Computed values

We ran DFT-PBEsol on TaNb2W2Mo in Amm2 and found that its bulk resistivity at room temperature is 5.9 micro-ohm cm. When Mg5Y in Cmmm (+3.6% [001]/[100] shear strain) is calculated with MS-PBEl, the mean density of states in a window of roughly ±0.2 eV centred on E_F is 0.566 states/eV per atom, the energy difference ΔE with respect to the unstrained lattice is 3.095 meV atom⁻¹ and the shear stress is 1.126 GPa. When Y4Ir2AgAuC2 in I4/mmm is calculated with WC, the mean density of states in a window of roughly ±0.4 eV centred on E_F is 0.370 states/eV per atom. We ran DFT-HSE06 on ScAlGe in P-62m (remark: doubtful: it includes the strain energy of another functional's geometry) and found that its formation energy per atom is -0.57 eV/atom. When BaSrNb4O12 in P2/m is calculated with DFT-PBEsol, the formation energy per atom is -2.92 eV/atom. When GeF4 in I-43m is calculated with DD-RSH-CAM, the calculated minimum direct band gap is 14.07 eV. When Pd7Ag in Fm-3m is calculated with DFT-HSE06, the calculated electronic band gap is 0.00 eV. When Sr2PtAgN in P4/mmm is calculated with DFT (LDA), the mean density of states in a window of roughly ±0.2 eV centred on E_F is 0.355 states/eV per atom.